DFT results

compound & system & method & remark & BE(W 4f7/2) relative to the Fermi edge with single-line experimental calibration [eV] & binding energy offset of the tungsten 4f7/2 photoemission peak from the substrate's own peak [eV] \\
\hline
clean W(110) & surface W atom (bonded to H and 10 W, and to 2 C of the adsorbate; 0.1 Å above the adsorbate-free surface's top heavy atom) beside intact adsorbed acetylacetone (enol), coverage = 0.88/nm2 & RPBE ΔSCF on r²SCAN+rVV10 geometries & its lab check passed, but had no case like this & 31.30 & -0.09 \\